DFT results

Q: What does HSE06 give for BeZn3S4 in No. 215?
A: The calculated largest eigenvalue gap in the neighborhood of the Fermi level is 4.021 eV and the calculated occupied-unoccupied gap is 4.021 eV.

Task: estimate the HSE06 result for Mg3SnSe4 in No. 121.
Answer: formation energy from the elements -1.06 eV atom⁻¹

Task: estimate the mBEEF result for the (100) Mg2Pd surface in No. 140 (d_slab = 12.6 Å) (remark: doubtful: it includes the strain energy of another functional's geometry).
Answer: surface energy γ 1.33 J/m2

Q: What does r2SCAN+SOC give for B substituting for C in V4AlC2 in Cmcm (1 in 12)?
A: The D(E) averaged from about 0.4 eV below to about 0.4 eV above EF is 0.586 states/eV per atom.

Q: What does r2SCAN give for an Os_Fe center in ScFeSi in No. 129 (1 of 8 replaced)?
A: The length of lattice vector a is 3.964 Å, the unit-cell parameter c is 6.000 Å, the ⟨dNN⟩ (dopant site, 4-fold coordination) is 2.378 Å and the per-atom volume change ΔV/V0 is 1.829 %.

Q: What does PBEsol give for the (010) PtNi3 surface in No. 12 (d_slab = 6.5 Å)?
A: The mean distance to the closest neighbouring atom is 2.422 Å, the separation of the film's two opposite outermost atomic planes is 5.159 Å and the shortest nearest-neighbor distance is 2.383 Å.

Q: What does r2SCAN give for Cu3Zn in Pm-3m?
A: The formation energy from the elements is -0.07 eV atom⁻¹.
In experiments on Cu3Zn (phase not stated), the formation enthalpy is -30.1 kJ/mol, or -0.0781 eV/atom (298 K).

Task: estimate the PBEsol result for Mg6SSe5 in C2/m.
Answer: harmonic average of the effective mass of holes over crystal directions 0.367 mₑ, Voigt–Reuss–Hill shear modulus 45.93 GPa, polycrystalline Young's modulus (Hill) 112.2 GPa, Hill-averaged Poisson ratio 0.222, longitudinal wave velocity of the polycrystalline aggregate 5.657 km s⁻¹ and transverse elastic wave velocity in the polycrystal 3.381 km s⁻¹

Q: What does PBEsol give for a Mn_Ti center in TiAl2 in No. 194 (1 of 12 replaced)?
A: The D(E) averaged from about 0.4 eV below to about 0.4 eV above EF is 0.500 states/eV per atom, the spin polarization P close to the Fermi level is 0.47 %, the total spin magnetic moment of the cell is 2.21 μ_B and the maximum local spin moment is 3.121 μ_B.

Q: What does r2SCAN give for an Al_Cu center in dicalcium cuprate in No. 71 (1 of 5 replaced) (remark: doubtful)?
A: The substitution energy is -3.52 eV.

Q: What does LDA give for Hf4SnC2Se in No. 187?
A: The D(E) averaged from about 0.4 eV below to about 0.4 eV above EF is 0.297 states/eV per atom.

Task: estimate the SevenNet-l3i5 (machine-learned potential) result for InTeS2 in R-3m.
Answer: wavenumber of the lowest-lying optical phonon at the Brillouin zone centre (negative if imaginary) -29.81 1/cm

Q: What does SevenNet-l3i5 (machine-learned potential) give for a Si_As center in BaCu4As2 in No. 166 (1 of 8 replaced)?
A: The substitution energy is 0.15 eV.

Task: estimate the PBEsol result for the (110) AuAlS2 surface in No. 13 (d_slab = 15.7 Å).
Answer: surface energy γ 0.64 J/m2

Q: What does mBEEF give for Mg2IrCu3 in No. 166?
A: The D(E) averaged from about 0.4 eV below to about 0.4 eV above EF is 0.417 states/eV per atom.

Q: What does r2SCAN give for Sc2TaC2 in No. 15?
A: The cell volume per atom is 14.6 A^3/atom.

Task: estimate the optB88-vdW result for a Se_P center in CaZn2P2 in No. 164 (1 of 12 replaced) (remark: doubtful: it includes the strain energy of another functional's geometry).
Answer: substitution energy 0.11 eV

Q: What does r2SCAN+D3(BJ)-ATM give for ordered CuGa2PSe0.5S1.5 in No. 5?
A: The me* is 0.17 mₑ.

Q: What does HSE06 give for Sb2Se3 in P21/m?
A: The shortest nearest-neighbor distance is 2.581 Å.

Q: What does HSE06 give for the (100) Zn2Ga2Al3 surface in No. 12 (d_slab = 22.8 Å)?
A: The calculated band gap Eg is 0.00 eV.

Q: What does r2SCAN+D3(BJ)+SOC give for the (100) surface of Sc2Cu2In in P4/mbm (3.6 Å film)?
A: The WF is 3.43 eV.

Task: estimate the PBEsol result for the (100) Pd2Au3In8 surface in No. 65 (d_slab = 9.2 Å).
Answer: D(E) averaged from about 0.2 eV below to about 0.2 eV above EF 0.429 states/eV per atom

Q: What does r2SCAN give for Rh substituting for Ni in NiAl2O4 in I41/amd (1 in 4) (remark: doubtful: the run may have ended in a false, metastable or unconverged electronic or spin state)?
A: The D(E) averaged from about 0.4 eV below to about 0.4 eV above EF is 0.105 states/eV per atom.

Task: estimate the r2SCAN result for a v_Ba^0 center (14-fold site) in Ba6PdN in No. 12 (relative to the pure elements, supercell of 32 atoms).
Answer: formation energy 1.00 eV